DFT results

When Ca on Al's site next to Li on Al's site in wurtzite AlN (P63mc) (charge -2, spin 1/2, about Cs symmetry, nucleus: Al with 4 N at 1.86 to 1.90 Å, 4.5 Å from the atom with the most spin, mean of 2 alike) is calculated with DD-PBE0 on HSE06 geometries, the aluminum-27 nuclear quadrupole coupling eQV_zz/h is 2.99 MHz and the Voronoi atomic spin population ρ is 0.003 electrons.
We ran DD-PBE0 on HSE06 geometries on a complex of gallium replacing aluminum and yttrium replacing aluminum in alpha-aluminum(III) oxide (R3̄c) (charge +1, spin 1/2, about C1 symmetry, nucleus: Al with 6 O at 1.80 to 2.02 Å, 2.0 Å from the atom with the most spin) and found that its aluminum-27 nuclear quadrupole coupling eQV_zz/h is 4.78 MHz and its Voronoi atomic spin population ρ is -0.007 electrons.